Computed values

Compound, Symmetry, System, Method, Remark, Result
D03 Cu3Al, -, dilute solid solution of iron, r2SCAN meta-GGA, it replaces Cu, ΔH_sol at saturation 0.56 eV; relaxation volume ΔV_rel 1.3 Å³ per solute atom; magnetic moment of the solute atom 2.9 μB
τ7-Fe2Al3Si3, -, dilute solid solution of arsenic, r2SCAN meta-GGA, it replaces Si, ΔH_sol at saturation 1.50 eV; relaxation volume ΔV_rel 2.6 Å³ per solute atom
FeB-type hafnium monosilicide, -, dilute solid solution of antimony, r2SCAN meta-GGA, it replaces Si, ΔH_sol at saturation 1.58 eV; relaxation volume ΔV_rel 10.7 Å³ per solute atom
B2 CoGa, Pm-3m, dilute Al solute, r2SCAN meta-GGA, it replaces Ga, ΔH_sol at saturation 0.00 eV; relaxation volume ΔV_rel -0.6 Å³ per solute atom
L21 Co2FeAl, -, dilute solid solution of phosphorus, r2SCAN meta-GGA, it replaces Al, ΔH_sol at saturation -0.19 eV; relaxation volume ΔV_rel -1.7 Å³ per solute atom
Ta4AlC3, P63/mmc, dilute Ag solute, r2SCAN meta-GGA, it replaces Al, ΔH_sol at saturation 0.41 eV; relaxation volume ΔV_rel 1.5 Å³ per solute atom
Ir3 O8 Ru1, "Immm, no. 71", dilute solid solution of iron, r2SCAN meta-GGA, it replaces Ru, ΔH_sol at saturation 0.66 eV; relaxation volume ΔV_rel -5.0 Å³ per solute atom; magnetic moment of the solute atom -1.2 μB
K2NiF4-type SRO214, -, dilute solid solution of copper, r2SCAN meta-GGA, it replaces Ru, ΔH_sol at saturation 0.21 eV; relaxation volume ΔV_rel 2.4 Å³ per solute atom; magnetic moment of the solute atom 0.7 μB
CsCl-type HfRh, -, dilute solid solution of copper, r2SCAN meta-GGA, it replaces Rh, ΔH_sol at saturation 0.05 eV; relaxation volume ΔV_rel -0.7 Å³ per solute atom
CuAl2-type iron hemiboride, -, dilute solid solution of ruthenium, r2SCAN meta-GGA, it replaces Fe, ΔH_sol at saturation 0.30 eV; relaxation volume ΔV_rel 3.9 Å³ per solute atom; magnetic moment of the solute atom 0.6 μB
CrNiSi, Pnma, dilute Ga solute, r2SCAN meta-GGA, it replaces Si, ΔH_sol at saturation 0.32 eV; relaxation volume ΔV_rel 3.2 Å³ per solute atom
Ag2 Al1 Sc1, "Fm-3m, no. 225", dilute solid solution of nickel, r2SCAN meta-GGA, it replaces Ag, ΔH_sol at saturation 0.80 eV; relaxation volume ΔV_rel -7.6 Å³ per solute atom
rutile ruthenia, -, dilute solid solution of aluminum, r2SCAN meta-GGA, it replaces Ru, ΔH_sol at saturation 0.71 eV; relaxation volume ΔV_rel -4.4 Å³ per solute atom
CaIr3Si7, R-3c, dilute As solute, r2SCAN meta-GGA, it replaces Si, ΔH_sol at saturation 1.09 eV; relaxation volume ΔV_rel 3.2 Å³ per solute atom